LaIr2Sn2 in P4/nmm / r2SCAN / volume 21.9 Å³/atom
PbAs2O6 in P-31m / HSE06 / calculated minimum direct band gap 4.22 eV
PrRuGe in P4/nmm / r2SCAN / mass density 8.07 g/cm^3 / E_hull (compound itself excluded from the hull) -30 meV atom⁻¹ / density of states at the Fermi level 0.74 per eV per atom
LaPt4In in F-43m / r²SCAN+rVV10 / magnetization M 0.00 μB per atom
Ga20In16N36:C (10 nm thick) / HSE06 configuration-coordinate curves, with band edges from PBE+U shifted to HSE06 / classical barrier for electron capture 0.165 eV
H2N–Si–O–Si–F dimers at +0.5% strain / VASP (PBE, half hole) / Si 2p core-level shift of the left atom 1.37 eV / Si(2p) core-electron binding energy shift at the right atom 1.99 eV
Mg2(fumarate)(terephthalate)(pyrazine) / our DFT code (PBE-D3) / E_b(NF3) 18.8 kJ mol⁻¹ / E_b(CHF3) 34.0 kJ mol⁻¹ / mass density 0.696 g/cm^3 / maximum free sphere diameter D_f 4.8 Å
⅓ H + ⅓ NC + ⅓ OH on the C face of 3C-SiC(111) / VASP (PBE) (remark: counted from the hydrogen-terminated face) / Δ(surface stress) -0.482 N/m
LiSrPd4 in Cmmm, (130) surface plane / LDA / surface energy γ 1.30 J/m²
Ca2PdF6 in Cmce / HSE06 / calculated minimum direct band gap 3.84 eV
Zn(OH)2 in P-3m1, (01-11) surface plane / r²SCAN+rVV10 / surface energy γ 0.50 J/m²
Pr3ZnPO4 in R-3m / r2SCAN / E_f -2.85 eV atom⁻¹
GaSe:Cd (N_Cd = 10^15.3 cm⁻³, T_growth = 600 °C, anion share = 1) / our DFT code (r²SCAN) / log₁₀ of the valence-band hole concentration in cm⁻³ 15.28 / acceptor energy level 0.124 eV / log₁₀(solubility/cm⁻³) 16.76 / supersaturation Δμ -0.349 eV
CsRaPt4 in F-43m / r²SCAN+rVV10 / mass density 14.58 g/cm^3 / E_hull (compound itself excluded from the hull) 55 meV atom⁻¹ / cohesive energy (E_coh) 4.89 eV atom⁻¹ / density of states at the Fermi level 0.31 per eV per atom
Y2Ni2O7 in Fd-3m / PBEsol / volume 10.6 Å³/atom
CsRh3Pb5 in P6/mmm / PBE / E_f -0.11 eV atom⁻¹